Calculated properties

MgSnH3 (space group Cmcm) | LAK | density of states within about 0.2 eV of the Fermi level 0.132 states/eV per atom